1. amorphous SiO2 with 4.1 OH per nm², Al atom (bonded to 3 N, and to O of the surface) of intact adsorbed Al(NMe2)3, coverage 0.69 per nm²: PBEsol ΔSCF on r2SCAN+rVV10 geometries (remark: not checked against measurements; one small patch, and a learned potential made the glass; the surface is metastable, as it has a lower form; at best metastable, as a reacted form is lower) core-level Al 2p3/2 binding-energy shift (relative to Al bonded to 3 N in gaseous Al(NMe2)3) 0.64 eV
2. clean α-Al2O3(0001) surface, surface Al atom (bonded to 3 O, and to I of the adsorbate; 0.8 Å above the adsorbate-free surface's top heavy atom; one of 3 alike) beside reacted SiI4 (split into I3Si (on Al and O) and I (on Al)), adsorbed at an areal density of 0.73/nm²: PBEsol ΔSCF on r2SCAN+rVV10 geometries (remark: its lab check passed, but had no case like this; other products may be lower) core-level Al 2p3/2 binding-energy shift (relative to the substrate's own line) 0.22 eV
3. bare NiAl(110), surface Al atom (bonded to 6 Ni and 4 Al, and to Cl of the adsorbate; level with the adsorbate-free surface's top heavy atom; one of 3 alike) beside reacted PCl3 (split into P (on Al and Ni) and 3 × Cl (on Al and Ni)), coverage 1.08 per nm²: PBEsol ΔSCF on r2SCAN+rVV10 geometries (remark: its lab check passed, but had no case like this; other products may be lower) core-level Al 2p3/2 binding-energy shift (relative to the substrate's own line) 0.37 eV
4. clean RuAl(110) surface, surface Al atom (bonded to 6 Ru and 3 Al, and to Zn of the adsorbate; 0.1 Å below the adsorbate-free surface's top heavy atom; one of 2 alike) beside intact adsorbed ZnEt2, adsorbed at an areal density of 1.00/nm²: RPBE ΔSCF on r2SCAN+rVV10 geometries (remark: its lab check passed, but had no case like this; at best metastable, as a reacted form is lower) core-level Al 2p3/2 binding-energy shift (relative to the substrate's own line) -0.02 eV
5. clean AlN(10-10) surface, surface Al atom (bonded to 3 N, and to O of the adsorbate; 0.1 Å above the adsorbate-free surface's top heavy atom; one of 2 alike) beside reacted H2O2 (split into O2 (on Al) and 2 × H (on N)), adsorbed at an areal density of 1.08/nm²: HSE06 ΔSCF on r2SCAN+rVV10 geometries (remark: its lab check passed, but had no case like this; other products may be lower) core-level Al 2p3/2 binding-energy shift (relative to the substrate's own line) 0.30 eV